1. [WOF3(OH)2]2− in water, octahedral, one unpaired electron: ωB97M-V/SMD//B3LYP-D4 with 12 explicit outer waters combined IAO charge of all outer-sphere H2O molecules -0.15 e